Compound & Symmetry & Method & Remark & Formation energy [eV per atom] \\
\hline
Ba$_2$ZrNbO$_6$ & Fm-3m & TM & - & -3.2 \\
AsSeCl & P3m1 & rVV10 & - & -0.5 \\
Ta$_4$VC$_2$N$_3$ & P3m1 & mBEEF & - & -0.8 \\
Sr$_2$ScAlO$_6$ & Fm-3m & PBEsol & - & -2.8 \\
CaSiN$_2$ & Cmce & HSE06 & - & -1.2 \\
Ca$_4$Sc$_6$O$_{13}$ & I-43m & HSE06 & - & -3.3 \\
Sr$_2$FeO$_2$F$_2$ & I4/mmm & r2SCAN+rVV10 & - & -3.1 \\
Na$_2$ScInI$_4$Br$_2$ & P-1 & AM05 & doubtful: it includes the strain energy of another functional's geometry & -1.2 \\